Calculated properties

## gas-phase dissociative electron attachment e⁻ + MnCp(CO)2(OH2) → MnCp(CO)2⁻ + H2O
ωB97M-V//ωB97X-D3(BJ) results
remark: not checked against measurements; the double hybrid and the other functionals disagree
thermodynamic energy threshold E_thr at 0 K: -0.65 eV

## gas-phase dissociative electron attachment e⁻ + SiF3(OtBu) → SiF2(OtBu) + F⁻
CCSD(T)//ωB97X-D3(BJ) results
remark: not checked against measurements
thermodynamic energy threshold E_thr at 0 K: 3.78 eV

## the gas-phase dissociative ionization e⁻ + Te(NMe2)(OH) → Te(OH) + NMe2⁺ (rearranged) + 2 e⁻
ωB97M-V//ωB97X-D3(BJ) results
remark: not checked against measurements
thermodynamic energy threshold E_thr at 0 K: 7.69 eV

## gas-phase dissociative electron attachment e⁻ + Co(MeCp)(chd) → Co(chd) + MeCp⁻, chd: 1,3-cyclohexadiene
ωB97M-V//ωB97X-D3(BJ) results
remark: not checked against measurements; the double hybrid and the other functionals disagree; a ground state's spin is unsure
thermodynamic energy threshold E_thr at 0 K: 2.57 eV

## gas-phase dissociative ionization e⁻ + SeCl(NEt2) → SeCl⁺ + NEt2 + 2 e⁻
ωB97M-V//ωB97X-D3(BJ) results
remark: not checked against measurements
thermodynamic energy threshold E_thr at 0 K: 11.60 eV

## the gas-phase dissociative ionization e⁻ + Co(vtms)(CO)(NO) → Co(vtms)(CO)⁺ + NO + 2 e⁻, vtms: vinyltrimethylsilane
PBE0-D3(BJ)//ωB97X-D3(BJ) results
remark: not checked against measurements
thermodynamic energy threshold E_thr at 0 K: 8.01 eV

## formation of the TaF4(NH3)⁺/F⁻ ion pair in electron collisions with free TaF5(NH3) molecules
CCSD(T)//ωB97X-D3(BJ) results
remark: not checked against measurements
thermodynamic energy threshold E_thr at 0 K: 9.47 eV

## the gas-phase dissociative ionization e⁻ + ScCl2(NiPr2) → ScCl(NiPr2)⁺ (rearranged) + Cl + 2 e⁻
B2GP-PLYP-D3(BJ)//ωB97X-D3(BJ) results
remark: not checked against measurements
thermodynamic energy threshold E_thr at 0 K: 11.00 eV

## formation of the Te(NiPr2)⁺/H⁻ ion pair in electron collisions with free TeH(NiPr2) molecules
PBE0-D3(BJ)//ωB97X-D3(BJ) results
remark: not checked against measurements; a ground state's spin is unsure
thermodynamic energy threshold E_thr at 0 K: 8.88 eV

## gas-phase ion-pair formation e⁻ + Ti(NMe2)3(O2CH) → Ti(NMe2)3⁺ + O2CH⁻ + e⁻
ωB97M-V//ωB97X-D3(BJ) results
remark: not checked against measurements
thermodynamic energy threshold E_thr at 0 K: 7.19 eV

## the gas-phase dissociative electron attachment e⁻ + ZrCl3(O2CH) → ZrCl3⁻ + O2CH
CCSD(T)//ωB97X-D3(BJ) results
remark: not checked against measurements; a ground state's spin is unsure
thermodynamic energy threshold E_thr at 0 K: 4.00 eV

## the gas-phase dissociative ionization e⁻ + V(NtBu)Br3 → VBr3 + NtBu⁺ (rearranged) + 2 e⁻
r2SCAN-D4//ωB97X-D3(BJ) results
remark: not checked against measurements; the double hybrid and the other functionals disagree
thermodynamic energy threshold E_thr at 0 K: 10.14 eV